formula; system; functional; remark; log10 of the uptake rate on Mo(110) over that on HfO2 (250 °C)
bare Mo(110) versus amorphous HfO2 with 6.7 OH per nm²; "initial uptake of MoCl5 after the inhibitor 3-hexyne (100 Pa; a full layer wherever it stays), precursor at 10 Pa"; transition-state theory on optB88-vdW//r2SCAN+rVV10 (no better than guessing on published processes); "r2SCAN+rVV10 missed its lab check on sticking probabilities; first steps on ideal surfaces, not a film's selectivity; one patch of a glass that a learned potential made; this approach missed its lab check on selectivity; uptake on HfO2 may be too high; uptake on Mo(110) is rough"; -0.8